{"compound": "reaction of adsorbed NH3 with adsorbed I to form adsorbed NH2 and adsorbed HI on the Al-terminated (10-11) facet of Ni2Al3", "method": "optB88-vdW//rev-vdW-DF2", "remark": "the same calculation in rev-vdW-DF2 missed its lab check; the path's real top is probably higher; only an estimate, as no saddle converged", "activation barrier from the separately adsorbed reactants [eV]": 1.95}
{"compound": "clean RuAl(110) slab", "system": "surface Ru atom (bonded to 6 Al and 4 Ru, and to 2 C and Ni of the adsorbate; 0.2 Å above the adsorbate-free surface's top heavy atom; one of 2 alike) beside intact adsorbed NiCp2, coverage 1.00 per nm²", "method": "PBEsol ΔSCF on r²SCAN+rVV10 geometries", "remark": "its lab check passed, but had no case like this; partly dissociated, with a bond stretched by over 18%", "core-level Ru 3d5/2 binding-energy shift (relative to the substrate's own line) [eV]": 0.28}
{"compound": "amorphous HfO2 with 6.7 F per nm²", "system": "surface O atom (bonded to 3 Hf, and to Ga of the adsorbate; 3.2 Å below the adsorbate-free surface's top heavy atom) beside intact adsorbed GaMe3, coverage 0.84 per nm²", "method": "HSE06 ΔSCF on r²SCAN+rVV10 geometries", "remark": "its lab check passed, but had no case like this; one small patch, and a learned potential made the glass; the surface is metastable, as it has a lower form", "core-level O 1s binding energy (from the vacuum level of the adsorbate-free surface, calibrated to one measured line) [eV]": 536.30, "core-level O 1s binding-energy shift (relative to the substrate's own line) [eV]": 0.67}
{"compound": "clean (111) surface of Cu", "system": "reaction ZnEt* → Zn* + Et* (further dissociation; following ZnEt2 → ZnEt* + Et*; the grafted Zn is bonded to three Cu of the surface), 0.88 nm² cell", "method": "rev-vdW-DF2//r²SCAN+rVV10", "remark": "not checked against measurements; other bonds change too", "reaction energy [eV]": 0.67}
{"compound": "zircon-type ZrSiO4", "system": "F_O–V_Si, charge -3, atom: F with 2 Zr at 2.04 to 2.23 Å and 2 O at 2.41 to 2.59 Å, part of the defect", "method": "r²SCAN ΔSCF", "remark": "such values missed their lab check, which had only other elements", "core-level F 1s binding-energy shift (relative to F on O's site at charge +1) [eV]": -4.39, "initial-state part of the F 1s shift (relative to F on O's site at charge +1) [eV]": -3.88, "final-state (screening) part of the F 1s shift (relative to F on O's site at charge +1) [eV]": -0.51}
{"compound": "amorphous In-Ga-O with In:Ga = 1:1", "system": "O atom (bonded to 4 In at 2.15 to 2.30 Å), defect-free, quenched sample 7", "method": "r²SCAN with semicore states", "remark": "such values missed their lab check; a learned potential made the glass", "quadrupole coupling C_Q of ¹⁷O [MHz]": 2.78}
{"compound": "zinc selenide ZnSe", "system": "C_Se, charge -2, no free-carrier scattering, 1e20 defects/cm³", "method": "HSE06 (partly with r²SCAN force constants) + T-matrix and Boltzmann transport", "remark": "the same calculation in r2SCAN missed its lab check on dopants that give free carriers; the defect's scattering is probably a little low", "lattice thermal conductivity at 300 K (with only the defect's force-constant change) [W/(m K)]": 13.1}
{"compound": "SnF3-OSi(OH)3 cluster (model of a silicate of Sn) at the second transition state of aqueous Sn-O cleavage by HCl", "system": "3 further explicit waters, etchant at 1 mol/L, its parts already together, a path on which the metal first binds the new group; at this point: H transfer", "method": "B3LYP-D4/C-PCM", "Sn-O distance (bond to the leaving group) [Å]": 2.113, "magnitude of the imaginary frequency [cm-1]": 373}